## Co3Al2Si in P-3m1
DFT-PBEsol results
smallest principal value of the phonon-limited resistivity tensor at 300 K: 5.26 uOhm cm
mean spin polarization of the phonon-limited electrical conductivity: -50 %
unsigned mean current spin polarisation with phonon scattering alone: 50 %
maximum current spin polarization in any direction (electron–phonon scattering only): 51 %